Computed values

When the initial uptake of MoF6 with no inhibitor on bare Mo(110) versus 4H-SiC(0001), with one H on each top Si atom (at 10 Pa precursor) is calculated with transition-state theory on optB88-vdW//r2SCAN+rVV10 (no better than guessing on published processes) (remark: r2SCAN+rVV10 missed its lab check on sticking probabilities; first steps on ideal surfaces, not a film's selectivity; the limits are for a further step that takes 1 s or no time; this approach missed its lab check on selectivity; uptake on Mo(110) may be too high), the lower bound on log10[r(Mo(110))/r(H:SiC)] at 250 °C is 15.0, the lower bound on log10[r(Mo(110))/r(H:SiC)] at 400 °C is 12.5, the lower bound on log10[r(Mo(110))/r(H:SiC)] at 550 °C is 10.9, the upper limit of the uptake-rate contrast in decades, Mo(110) over H-terminated SiC, at 250 °C is 26.1, the upper limit of the uptake-rate contrast in decades, Mo(110) over H-terminated SiC, at 400 °C is 21.2 and the upper limit of the uptake-rate contrast in decades, Mo(110) over H-terminated SiC, at 550 °C is 17.9.